{"compound": "orthorhombic Pb2STe", "space_group": "No. 70", "system": "ordered, space group I-4m2", "method": "DFT (PBEsol)", "energy difference ΔE with respect to the I41/amd ordered configuration [meV atom⁻¹]": 0.000}